We ran r2SCAN shifted to the HSE06 gap on monoclinic IrMgY₂O₆ (space group P2₁/c, #14) and found that its refractive index at 589 nm (nearly perpendicular to the ab plane) is 1.33, its refractive index at 589 nm (along b) is 1.44 and its refractive index at 589 nm (at 7° from a) is 1.75.

When Sr2H3Cl (space group P-3m1) is calculated with r2SCAN shifted to the HSE06 gap, the refractive index at 589 nm (across c) is 2.01 and the refractive index at 589 nm (along c) is 1.93.

When LaBi3O4I4 (space group Amm2) is calculated with r2SCAN shifted to the HSE06 gap + SOC, the refractive index at 589 nm (along a) is 3.08, the refractive index at 589 nm (along b) is 3.07 and the refractive index at 589 nm (along c) is 2.70.

We ran r2SCAN shifted to the HSE06 gap + SOC on rhombohedral LaCsPo₂ (space group R3̄m, #166) and found that its refractive index at 589 nm (across c) is 3.55 and its refractive index at 589 nm (along c) is 2.96.

We ran r2SCAN shifted to the HSE06 gap + SOC on BiS2 (space group P21) and found that its refractive index at 589 nm (along b) is 4.12, its refractive index at 589 nm (along a) is 4.50 and its refractive index at 589 nm (perpendicular to the ab plane) is 4.60.

We ran r2SCAN+rVV10 shifted to the HSE06 gap on triclinic C₁₀H₁₆N₆O₄S (space group P1̄, #2) and found that its refractive index at 589 nm (at 41° from b) is 1.62, its refractive index at 589 nm (at 46° from a) is 1.75 and its refractive index at 589 nm (at 47° from c) is 1.92.

When monoclinic AlK₃Se₃ (space group P2₁/c, #14) is calculated with r2SCAN+rVV10 shifted to the HSE06 gap, the refractive index at 589 nm (at 52° from a) is 2.04, the refractive index at 589 nm (along b) is 2.04 and the refractive index at 589 nm (at 14° from c) is 2.07.

We ran r2SCAN shifted to the HSE06 gap on orthorhombic Ac₂LiRbO₄ (space group Cmcm, #63) and found that its refractive index at 589 nm (along a) is 1.89, its refractive index at 589 nm (along b) is 1.88 and its refractive index at 589 nm (along c) is 1.88.

When monoclinic ZrPm₂Cs₂Se₆ (space group C2/m, #12) is calculated with r2SCAN+rVV10 shifted to the HSE06 gap, the refractive index at 589 nm (perpendicular to the ab plane) is 2.41, the refractive index at 589 nm (along a) is 2.70 and the refractive index at 589 nm (along b) is 2.72.

When monoclinic WO₂F (space group C2/c, #15) is calculated with r2SCAN+U shifted to the HSE06 gap, the refractive index at 589 nm (along c) is 1.96, the refractive index at 589 nm (along b) is 1.96 and the refractive index at 589 nm (perpendicular to the bc plane) is 1.92.

When monoclinic Y₂DyK₃Se₆ (space group C2/m, #12) is calculated with r2SCAN+rVV10 shifted to the HSE06 gap, the refractive index at 589 nm (perpendicular to the ab plane) is 2.30, the refractive index at 589 nm (along a) is 2.45 and the refractive index at 589 nm (along b) is 2.45.

We ran r2SCAN+rVV10 shifted to the HSE06 gap on triclinic Pb₂AsF₁₀H (space group P1̄, #2) and found that its refractive index at 589 nm (at 28° from b) is 1.64, its refractive index at 589 nm (at 50° from a) is 1.65 and its refractive index at 589 nm (at 34° from c) is 1.67.

When monoclinic MnNa₂RbH₆ (space group P2₁/c, #14) is calculated with r2SCAN shifted to the HSE06 gap, the refractive index at 589 nm (at 61° from c) is 1.80, the refractive index at 589 nm (at 25° from a) is 1.81 and the refractive index at 589 nm (at 6° from b) is 1.84.

When monoclinic VAlCa₂O₅ (space group Cm, #8) is calculated with r2SCAN+U shifted to the HSE06 gap, the refractive index at 589 nm (along b) is 1.83, the refractive index at 589 nm (perpendicular to the ab plane) is 1.98 and the refractive index at 589 nm (along a) is 2.40.

When monoclinic SnPb₃Br₆Cl₂ (space group C2/m, #12) is calculated with r2SCAN shifted to the HSE06 gap + SOC, the refractive index at 589 nm (at 40° from a) is 2.35, the refractive index at 589 nm (along b) is 2.52 and the refractive index at 589 nm (at 36° from c) is 2.52.

We ran r2SCAN+rVV10 shifted to the HSE06 gap on monoclinic zinc tungstate (ZnWO₄) (space group C2/c, #15) and found that its refractive index at 589 nm (along b) is 2.05, its refractive index at 589 nm (at 52° from c) is 2.16 and its refractive index at 589 nm (at 11° from a) is 2.31. In experiments on ZnWO4 (P2/c), the refractive index is 2.2.

We ran r2SCAN shifted to the HSE06 gap on rhombohedral SrBa₂B₆O₁₂ (space group R3̄c, #167) and found that its refractive index at 589 nm (across c) is 1.67 and its refractive index at 589 nm (along c) is 1.58.

We ran r2SCAN+rVV10 shifted to the HSE06 gap on trigonal CdSr₂I₆ (space group P3̄1m, #162) and found that its refractive index at 589 nm (across c) is 2.06 and its refractive index at 589 nm (along c) is 2.02.

When trigonal Au₂K₃CsH₆ (space group P3̄m1, #164) is calculated with r2SCAN shifted to the HSE06 gap, the refractive index at 589 nm (across c) is 1.94 and the refractive index at 589 nm (along c) is 1.81.

When monoclinic EuP₅O₁₄ (space group P2₁/c, #14) is calculated with r2SCAN shifted to the HSE06 gap, the refractive index at 589 nm (at 24° from c) is 1.59, the refractive index at 589 nm (along b) is 1.60 and the refractive index at 589 nm (at 23° from a) is 1.61.

When BiCoPa2O8 (space group I-4) is calculated with r2SCAN+U shifted to the HSE06 gap, the refractive index at 589 nm (across c) is 2.65 and the refractive index at 589 nm (along c) is 2.61.

When monoclinic VMnO₄ (space group Pc, #7) is calculated with r2SCAN+U shifted to the HSE06 gap, the refractive index at 589 nm (at 20° from c) is 3.23, the refractive index at 589 nm (along b) is 3.55 and the refractive index at 589 nm (at 24° from a) is 4.09.

When triclinic Sn₂GaRbF₈ (space group P1̄, #2) is calculated with r2SCAN+rVV10 shifted to the HSE06 gap, the refractive index at 589 nm (at 46° from b) is 1.67, the refractive index at 589 nm (at 44° from b) is 1.70 and the refractive index at 589 nm (at 43° from c) is 1.74.

We ran r2SCAN shifted to the HSE06 gap on monoclinic ScHoO₂Se (space group P2₁/m, #11) and found that its refractive index at 589 nm (nearly perpendicular to the bc plane) is 2.31, its refractive index at 589 nm (along b) is 2.35 and its refractive index at 589 nm (at 4° from c) is 2.49.

We ran r2SCAN shifted to the HSE06 gap on Na2LaSbS4 (space group Imma) and found that its refractive index at 589 nm (along a) is 3.01, its refractive index at 589 nm (along b) is 2.87 and its refractive index at 589 nm (along c) is 2.90.

We ran r2SCAN+rVV10 shifted to the HSE06 gap on CsTl2BiBr6 (space group R3) and found that its refractive index at 589 nm (across c) is 2.11 and its refractive index at 589 nm (along c) is 2.09.

We ran r2SCAN shifted to the HSE06 gap on monoclinic AlKP₂S₇ (space group C2, #5) and found that its refractive index at 589 nm (nearly perpendicular to the ab plane) is 2.16, its refractive index at 589 nm (along b) is 2.28 and its refractive index at 589 nm (at 4° from a) is 2.34.

When monoclinic BiRuSb (space group P2₁/c, #14) is calculated with r2SCAN shifted to the HSE06 gap + SOC, the refractive index at 589 nm (along a) is 4.71, the refractive index at 589 nm (along b) is 5.20 and the refractive index at 589 nm (perpendicular to the ab plane) is 5.55.

We ran r2SCAN shifted to the HSE06 gap on NaAcBe2H8 (space group P-3) and found that its refractive index at 589 nm (across c) is 1.87 and its refractive index at 589 nm (along c) is 1.85.

We ran r2SCAN shifted to the HSE06 gap + SOC on tetragonal BiCa₄SbS (space group I4mm, #107) and found that its refractive index at 589 nm (across c) is 3.63 and its refractive index at 589 nm (along c) is 3.55.

We ran r2SCAN+U shifted to the HSE06 gap on AgMnHF6 (space group P1) and found that its refractive index at 589 nm (at 42° from a) is 2.28, its refractive index at 589 nm (at 26° from c) is 1.87 and its refractive index at 589 nm (at 34° from b) is 2.91.

We ran r2SCAN+U shifted to the HSE06 gap on BaZnFe6O11 (space group R-3m) and found that its refractive index at 589 nm (across c) is 2.31 and its refractive index at 589 nm (along c) is 2.27.